First-principles data

Compound	Space group	Case	Method	Remark	Work function [eV]
AuCo2Cu3Sn6(11-20) slab	P312	7.0 Å thick film	AM05	-	4.00
Nb3Pd(010) slab	Cmmm	4.4 Å thick film	r2SCAN	-	4.30
CdLaPd(10-10) slab	P-62m	13.2 Å thick film	HSE06	-	2.87
ScV2(100) slab	I4/mmm	7.9 Å thick film	PBEsol	-	3.25
Cs2TcBr6	-	(110) film, about 11 Å thick (on the ordered crystal's own axes), with I for the outermost Br	HSE03	doubtful: the cells may be in different spin or electronic states, so their differences needn't come from the stated change	5.59
B2CRh2Th(100) slab	I4/mmm	7.7 Å thick film	MS-B86bl	-	3.99
Ti2CSb	R-3m	(11-20) surface, 6.4 Å film	HISS	-	3.84
Co2Fe3Mn2	-	thin film exposing the (110) face, thickness t ≈ 11 Å (ordered-cell indices)	EV93	-	4.06
Cs2TlVF6	-	(110) film, about 13 Å thick	PBEsol	-	3.07
LaAg3Al	I4mm	(100) surface, 4.3 Å film	HSE06	-	3.64
Pd5Sn(110) slab	Cmme	6.8 Å thick film	r2SCAN+SOC	-	4.97
AgF12P2	P-1	2D sheet, 2-layer slab	HSE06+D3(BJ)	-	10.34